Calculated properties

Within r²SCAN+U, MgZn6Mn12O24 in P1, No. 1 is found to have a net magnetic moment μ of 0.0 Bohr magnetons per atom. Ta7In in Cmmm, No. 65 was studied in r2SCAN, where its volume-specific absorption cross-section σ_abs/V of a small sphere in H₂O (400–700 nm) equals 14 μm²/μm³ and its volume-specific absorption cross-section σ_abs/V of a small sphere in H₂O (700–1350 nm) equals 4.6 μm²/μm³. LaInGe in P3m1, No. 156 was studied in r2SCAN, where its ε1 at 633 nm equals 11 and its imaginary permittivity ε″ at 633 nm equals 18. Within GW (G₀W₀@r²SCAN), AgTaF6 in P42/mcm, No. 132 is found to have a calculated band gap Eg of 7.3 eV.